Simulation summary

Task: estimate the r²SCAN ΔSCF result for an O atom (bonded to 4 Hf at 2.12 to 2.25 Å; 5.2 Å into the amorphous HfO2 from the electrode's outer plane) in a stack of a-HfO2 between platinum (111) contacts (remark: atoms' shifts narrowly missed their lab check; one small model of the interface; the stack has a lower, rebuilt form; the oxide's binding energies are probably too high).
Answer: binding energy of the oxygen 1s core level from the Fermi energy, calibrated using one experimental line 529.34 eV

Q: What does ωB97M(2) with measured sublimation enthalpies give for the reaction Rh(EtCp)(chd)(g) + 13 (CH3)2NNH2(g) → Rh(s) + 13 CH3NCH2(g) + 13 HCN(g) + 43/2 H2(g) (chd: 1,3-cyclohexadiene) (remark: the same calculation in ωB97M-V missed its lab check)?
A: The heat of reaction at 298 K (ΔH) is 17.26 eV.

Task: estimate the HSE06-D3(BJ)//r²SCAN+rVV10 with a ωB97M-V cluster correction result for the reaction O-H* + SiH2(NEt2)2 → O-SiH(NEt2)2* + H2 (first ligand exchange) on amorphous SiO2 with 4.1 OH per nm² (1.45 nm² cell) (remark: not checked against measurements; one patch of a glass that a learned potential made).
Answer: adsorption energy prior to reaction (negative values indicate binding) -1.29 eV, energy of the separated products relative to the separated reactants -2.07 eV, energy of reaction with all products still adsorbed, relative to the isolated reactants -2.14 eV and energy of desorption of the volatile reaction product 0.07 eV

Q: What does HSE06 give for O-vacancy defect near the interface of an amorphous HfO2 film on amorphous InGaZn4O7 (0.2 Å into the amorphous HfO2 from interface 1, at a site bonded to 2 Hf + 1 Zn) (remark: one site in one model; one charge is only metastable; the defect moves or rebonds away from this site; includes a wider rearrangement of the stack; not converged with the cell's size; a lower structure may be missing; this method missed its lab check)?
A: The (+2/+1) charge transition level above the a-InGaZn4O7 VBM is 5.34 eV, the trap level (+2/+1) below EC of a-InGaZn4O7 is -2.86 eV, the (+2/+1) charge transition level above the a-HfO2 VBM is 5.05 eV and the trap level (+2/+1) below EC of a-HfO2 is 0.51 eV.

Q: What does PBE0-D3(BJ) give for the gas-phase reaction ReO3(NEt2) → ReO3 + NEt2?
A: The Re-N bond length to the leaving ligand in the reactant is 1.889 angstrom, the Σ(Wiberg-Mayer bond orders) to the leaving ligand is 0.94, the relaxed stretching force constant of the bond being broken is 470 N/m, the net charge on the dissociating ligand in the undissociated reactant from Bader analysis is -0.26 e and the vertical bond dissociation energy, electronic energy only is 393 kJ/mol.

Q: What does LAK on r²SCAN geometries give for an O atom (neighbours Ga at 1.84 Å (which has 4 O), Zn at 2.19 Å (4 O), In at 2.26 Å (5 O), In at 2.35 Å (5 O); 2.91 Å from the defect) at an O vacancy (charge 0; the missing O was bonded to 2 In, 1 Ga and 1 Zn; nearest metals Ga at 1.7 Å, In at 2.0 Å, In at 2.2 Å, Zn at 2.2 Å and Zn at 3.1 Å) in amorphous In-Ga-Zn oxide (In:Ga:Zn = 2:1:1) (remark: such values missed their lab check; a learned potential made the glass; it may ionize in a larger cell)?
A: The C_Q(¹⁷O) is 3.59 MHz and the electric field gradient asymmetry parameter is 0.82.

Task: estimate the HSE06 result for a substitutional gold impurity at the hafnium site (AuHf) in HfZrO4 (Pc, monoclinic) (an ordered alloy, in its lowest form at each charge) (remark: the supercell may bias an open shell's anisotropy; not checked against measurements).
Answer: P_min (q = 0), lowest principal value of the elastic dipole tensor Pij (P > 0 for expansion) -5.1 eV, intermediate eigenvalue of the elastic dipole tensor in charge state 0 (positive for lattice expansion) 2.7 eV and elastic dipole tensor, max. principal value (q = 0, > 0 for expansion) 7.5 eV

Q: What does PBEsol give for rock salt PdH (r2SCAN structure) (remark: the lattice has imaginary phonons at 295 K in one or more functionals)?
A: The ballistic conductance per unit area across the (001) plane is 0.852 ×10¹⁵ S/m², the ballistic conductance per unit area across the (110) plane is 0.851 ×10¹⁵ S/m² and the ballistic conductance per unit area across the (111) plane is 0.824 ×10¹⁵ S/m².

Q: What does transition-state theory on ωB97M-V//r²SCAN+rVV10 give for the reaction C4H10O3P* + H2 → BuPO3H2 + H* at a full inhibitor layer of butylphosphonic acid (bound by BuPO3H2 + OH* → PC4H10O3* + H2O; 5.4 per nm²) on amorphous Al2O3 with 7.2 OH/nm² (1.11 nm² cell, gas at 10 Pa) (remark: r2SCAN+rVV10 missed its lab check on layers' densities and losses; a higher saddle may lie on the way; one patch of a glass that a learned potential made; other bonds change too; the loss may only thin the layer; the reference surface relaxed to a lower form; the slab has a lower form)?
A: The log10(net TOF / s⁻¹) at 150 °C, without competing reactions is -22.3, the log10(net TOF / s⁻¹) at 250 °C, without competing reactions is -16.6, the log10(net TOF / s⁻¹) at 350 °C, without competing reactions is -13.4 and the log10(net TOF / s⁻¹) at 450 °C, without competing reactions is -11.2.

Task: estimate the HSE06-D3(BJ)//r²SCAN+rVV10 result for dicarbonyl(methylcyclopentadienyl)(nitrosyl)molybdenum adsorbed on a full inhibitor layer of acetylacetone (enol) (bound by Hacac + NH2* → C5H7O2* + NH3; 3.4 per nm²), less one molecule per cell, on a-Si3N4 surface bearing 4.3 NH2 groups and 4.3 NH groups per nm² (1.16 nm² cell) (remark: not checked against measurements; one patch of a glass that a learned potential made; the slab has a lower form).
Answer: energy of molecular adsorption, with negative values meaning bound -0.84 eV

Q: What does r²SCAN+rVV10 give for antipolar orthorhombic (Pbca) Hf0.5Zr0.5O2 with Al on 12.5% of the cation sites, Ge on 6.25% of the cation sites and compensating vacancies on 3.12% of the O sites (stress-free, one quasi-random Hf13Zr13Al4Ge2O62 cell)?
A: The mean Bader charge on Al atoms is 2.60 e, the mean Bader charge on Hf atoms is 2.72 e, the mean Bader charge on Zr atoms is 2.67 e, the mean Bader charge on Ge atoms is 2.53 e and the mean Bader charge on O atoms is -1.38 e.

Task: estimate the PBE0-D3(BJ)//ωB97X-D3(BJ) result for the gas-phase dissociative electron attachment e⁻ + SiN → Si⁻ + N (parent molecule: silicon mononitride) (remark: not checked against measurements).
Answer: thermochemical threshold Eth(0 K) 2.96 eV

Q: What does LAK + a Boltzmann-Landauer line model give for a polycrystalline fcc Ir interconnect line with no liner (trench twice as deep as wide, 295 K, diffuse walls, grains as long as the conductor is wide) (remark: not checked against measurements; some of the line model's inputs missed their lab checks; the functionals differ widely on the bulk resistivity)?
A: The R/L at 8 nm trench width is 1380 Ω/μm, the R/L at 10 nm trench width is 770 Ω/μm, the R/L at 15 nm trench width is 274 Ω/μm, the R/L at 20 nm trench width is 135 Ω/μm and the R/L at 50 nm trench width is 16.2 Ω/μm.

Task: estimate the HISS result for a complex of a substitutional carbon atom and a substitutional gold atom (CSi–AuSi) in Si (net spin 1 μB at charge 0 and 2 μB at charge -1) (remark: the spin is unsure; such values missed their lab check).
Answer: Eem^vert (e⁻ capture, initial q = 0) 0.55 eV, vertical defect-to-conduction-band transition energy, initial charge -1 0.82 eV, Eem^vert (h⁺ capture, initial q = -1) 0.60 eV and vertical photoionisation energy for hole release from charge state 0 0.87 eV

Q: What does B2GP-PLYP-D3(BJ)//ωB97X-D3(BJ) give for Sb–O bond scission on electron attachment to gas-phase SbO giving Sb⁻ and neutral O (remark: not checked against measurements)?
A: The thermochemical threshold Eth(0 K) is 3.29 eV.

Q: What does r2SCAN give for heavily tantalum-doped In2O3 (Ia-3) with 6.25% indium-site substitution (1.9×10²¹ cm⁻³) (periodic array of neutral dopants, site beside 6 O, at the undoped r2SCAN lattice, site symmetry 2, no spin-orbit coupling) (remark: not checked against measurements; another form is close in energy, and other methods may prefer it; its carriers just fill a band of the ordered array, and might be free in a random alloy)?
A: The valence-band shift ΔEv relative to the undoped crystal, aligned at the host cores is -0.184 eV, the Bloch spectral weight of the VB edge is 84 %, the tantalum character of the valence band edge is 0.2 %, the energy shift of the bottom of the conduction band on doping, with the cores of the host atoms lined up is -0.014 eV, the band-unfolding weight of the CBM state is 98 % and the Ta character of the CBM is 1.4 %.

Q: What does DD-r²SCAN give for a hydrogen interstitial defect (H_i) in zinc blende SiGe (F-43m, cubic) (an ordered alloy, net spin 1 μB at charge 0 and 0 μB at charge -1) (remark: one charge is never the lowest (negative U); from an extrapolated curve; such barriers missed their lab check, and real ones can be far lower)?
A: The Eb,n (classical, CC diagram, q = 0 before capture) is 1.87 eV and the classical hole-capture energy barrier from the crossing of the configuration-coordinate curves, initial charge -1 is 0.03 eV.

Task: estimate the scalar-relativistic MP2 result for a single gas-phase pair of neutral P and Ru atoms (lowest electronic state found, relative to the separate atoms) (remark: not checked against measurements).
Answer: interatomic potential at 0.5 Å 1224.8 eV, interatomic potential at 0.6 Å 702.0 eV, interatomic potential at 0.7 Å 427.4 eV, interatomic potential at 0.8 Å 266.7 eV, interatomic potential at 0.9 Å 165.2 eV and interatomic potential at 1 Å 99.70 eV

Q: What does HSE06 on r²SCAN+rVV10 geometries give for B3-type Al0.75Sc0.25N with Ga at 50% cation-site occupancy (stress-free, one quasi-random Ga24Sc12Al12N48 cell) (remark: not checked against measurements)?
A: The valence band edge relative to the wurtzite VBM, with levels aligned at the anions is -0.20 eV and the lowest unoccupied level relative to that of the wurtzite phase, aligned at the anions is -0.19 eV.

Q: What does HSE06//r²SCAN+rVV10 give for the removal of one surface atom as ZnCl2(g) on initially bare wurtzite ZnO(10-10), after replacing 3.0 O per nm² by 2 Cl each (1.34 nm² cell) (remark: not checked against measurements; a rebuilt layer, which a real surface needn't reach; an upper bound)?
A: The lowest removal energy found among the sites, with any ligands supplied by the surface is 2.01 eV.

Q: What does r2SCAN give for interstitial H in an amorphous SiO2 stack with Mo(110) electrodes on both sides and 1.8 extra O per nm² (3.8 Å inside the electrode from interface 1, 8.9×10¹³ per cm²) (remark: one site in one model; includes a wider rearrangement of the stack; only its sign was checked against measurements)?
A: The ΔΦe, positive for increasing effective work function is -0.03 eV.

Task: estimate the RPBE//rev-vdW-DF2 result for the loss of one Br atom from adsorbed Al(C2H5)Br2 to the Al/Sc-terminated Al3Sc(111) surface, leaving Al(C2H5)Br* and Br*.
Answer: forward barrier Ea,fwd, referenced to the adsorbed reactant 0.10 eV and transition-state energy relative to the gas-phase reactant -0.80 eV

Q: What does transition-state theory with Eckart tunneling on ωB97M-V//ωB97X-D3(BJ) give for the bimolecular oxidative-addition reaction between Pt(CH3)2(CO)2(g) and SiH4(g) producing PtH(SiH3)(CH3)2(CO)2(g) (remark: this method missed its lab check on rates; may be far slower at low pressure)?
A: The log10 of the high-pressure-limit rate constant (cm³ molecule⁻¹ s⁻¹) at 100 °C is -25.9, the log10 of the high-pressure-limit rate constant (cm³ molecule⁻¹ s⁻¹) at 200 °C is -23.2, the log10 of the high-pressure-limit rate constant (cm³ molecule⁻¹ s⁻¹) at 300 °C is -21.5 and the log10 of the high-pressure-limit rate constant (cm³ molecule⁻¹ s⁻¹) at 400 °C is -20.2.

Task: estimate the ωB97X-D3(BJ) result for gaseous GaMe2(iPr) (name: isopropyldimethylgallium).
Answer: ZPE correction 4.479 eV